First-principles data

Compound	Symmetry	Functional	Result
Nd3Si2O8Cl	Pnma, no. 62	DFT (r2SCAN)	mean on site force constant (Nd) 227 N/m; mean on site force constant (Si) 720 N/m; mean on site force constant (O) 271 N/m; mean on site force constant (Cl) 72 N/m
Ti8GeSi7	P-1, no. 2	DFT (r2SCAN)	mean on site force constant (Ti) 187 N/m; mean on site force constant (Ge) 203 N/m; mean on site force constant (Si) 207 N/m
Zr5Te6	P-3m1, no. 164	r2SCAN+rVV10	mean on site force constant (Zr) 130 N/m; mean on site force constant (Te) 131 N/m
tetragonal Ta	P-421m, no. 113	DFT (r2SCAN)	mean on site force constant (Ta) 196 N/m
MgAl2SiN4	I-42m, no. 121	DFT (r2SCAN)	mean on site force constant (Mg) 209 N/m; mean on site force constant (Al) 339 N/m; mean on site force constant (Si) 547 N/m; mean on site force constant (N) 355 N/m
BiAsO4	I41/a, no. 88	DFT (r2SCAN)	mean on site force constant (Bi) 142 N/m; mean on site force constant (As) 705 N/m; mean on site force constant (O) 230 N/m
SrSb	P-62m, no. 189	r2SCAN+rVV10	mean on site force constant (Sr) 63 N/m; mean on site force constant (Sb) 76 N/m
γ-B	-	DFT (r2SCAN)	mean on site force constant (B) 341 N/m